[r2SCAN with semicore states] a-InGaZnO (In:Ga:Zn = 5:1:3), O atom (bonded to 1 In and 2 Ga at 1.85 to 2.20 Å), pristine, quenched model 2 (remark: such values missed their lab check; a learned potential made the glass): quadrupole coupling C_Q of ¹⁷O = 4.88 MHz
[LAK on r2SCAN geometries] a-InGaZnO (In:Ga:Zn = 4:1:1), O atom (bonded to 3 In; 3.88 Å from the defect) at interstitial H (charge -1; as a hydroxyl; nearest metals Ga at 2.5 Å, Zn at 2.7 Å, In at 2.7 Å, Zn at 3.1 Å and In at 3.2 Å) (remark: such values missed their lab check; a learned potential made the glass; it may ionize in a larger cell; metals trap two of the electrons, and in HSE06 such forms are almost never as stable as charge +1): quadrupole coupling C_Q of ¹⁷O = 4.67 MHz
[r2SCAN with semicore states] a-InGaZnO (In:Ga:Zn = 10:1:1), O atom (bonded to 4 In at 2.16 to 2.23 Å) (the higher in coupling of 2 such), pristine, quenched model 2 (remark: such values missed their lab check; a learned potential made the glass): quadrupole coupling C_Q of ¹⁷O = 1.61 MHz
[r2SCAN] a-InGaZnO (In:Ga:Zn = 1:3:6), O atom (bonded to 2 Ga and 1 Zn at 1.82 to 2.04 Å) (the lower in coupling of 2 such), pristine, quenched model 1 (remark: such values missed their lab check; a learned potential made the glass): quadrupole coupling C_Q of ¹⁷O = 4.99 MHz, field-gradient asymmetry η = 0.50
[HSE06 on r2SCAN geometries] amorphous InGaZnO4 of low density (5.24 g/cm³), O atom (bonded to 1 In and 2 Ga; to 1 In, 2 Ga and 1 Zn without the defect; 2.40 Å from the defect) at an O vacancy holding two H (charge +2; as one H on metal and a hydroxyl; the missing O was bonded to 2 In and 2 Zn; nearest metals In at 2.0 Å, In at 2.2 Å, Zn at 2.2 Å, Zn at 2.3 Å and Ga at 3.4 Å) (remark: such values missed their lab check; a learned potential made the glass; the sign means little, as η is near 1): quadrupole coupling C_Q of ¹⁷O = -4.59 MHz
[HSE06 on r2SCAN geometries] a-InGaZnO (In:Ga:Zn = 3:1:2), O atom (bonded to 3 In and 1 Zn; 3.55 Å from the defect) at interstitial H (charge -1; as a hydroxyl; nearest metals Zn at 2.5 Å, Ga at 2.9 Å, In at 2.9 Å, Ga at 2.9 Å and In at 3.0 Å) (remark: such values missed their lab check; a learned potential made the glass; it may ionize in a larger cell; metals trap two of the electrons, and in HSE06 such forms are almost never as stable as charge +1): quadrupole coupling C_Q of ¹⁷O = 2.06 MHz
[r2SCAN] amorphous In-Ga oxide (In:Ga = 3:1), O atom (neighbours Ga at 1.92 Å (which has 4 O), In at 2.15 Å (5 O), In at 2.22 Å (6 O), In at 2.23 Å (6 O); 2.71 Å from the defect) at an O vacancy holding one H (charge +1; as H on metal; the missing O was bonded to 2 In and 2 Ga; nearest metals Ga at 2.0 Å, In at 2.1 Å, Ga at 2.3 Å, In at 2.7 Å and Ga at 3.3 Å) (remark: such values missed their lab check; a learned potential made the glass): quadrupole coupling C_Q of ¹⁷O = 2.33 MHz, field-gradient asymmetry η = 0.70
[HSE06 on r2SCAN geometries] amorphous In-Ga-Zn oxide (In:Ga:Zn = 3:2:1), O atom (bonded to 3 In and 1 Ga; to 2 In and 1 Ga without the defect; 2.51 Å from the defect) at interstitial H (charge -1; as H on metal; nearest metals In at 1.9 Å, In at 2.0 Å, Ga at 2.8 Å, Ga at 3.0 Å and In at 3.5 Å) (remark: such values missed their lab check; a learned potential made the glass; the structure isn't a minimum in HSE06; usually not the lowest form at this charge): quadrupole coupling C_Q of ¹⁷O = -3.01 MHz